Compound; Space group; Functional; Elastic stiffness constant C13 [GPa]; Elastic stiffness constant C33 [GPa]; Elastic stiffness constant C44 [GPa]; Polycrystalline Poisson's ratio ν (Hill average); Isotropic aggregate VP [km/s]; vt (polycrystal) [km/s]
Li4HfS4; I-42m, No. 121; PBEsol+SOC; 17.71; 30.26; 11.18; 0.279; 3.926; 2.173